DFT results

α-cristobalite SiO2(101) with 4.9 single silanols per nm², band of the Si-O stretch of OH bonded to Si (2 modes per cell) at the reacting site before the step O-Ru(C5H5)* + H2O → O-Ru(OH)* + CpH (earlier: RuCp2 binds at O-H and loses Cp as CpH), 1.6 nm² cell by r2SCAN+rVV10 => mean length of the stretching bonds 1.628 Å, Cartesian force constant between the bond's two atoms (along the bond) 26.4 eV/Å², share of the named motion in the band 78 %
HfO2(-111) (monoclinic, hydroxylated, terminal OH 2.3/nm², bridging OH 2.3/nm²), band of the O-H stretch of hydrogen-bonded OH bonded to two Hf (2 modes per cell) at the reacting site before the step O-H* + Si(nPr)Cl3 → O-Si(nPr)Cl2* + HCl, 1.3 nm² per periodic cell by r2SCAN+rVV10 => mean length of the stretching bonds 0.997 Å, Cartesian force constant between the bond's two atoms (along the bond) 34.0 eV/Å², hydrogen-bond length from H to O 1.73 Å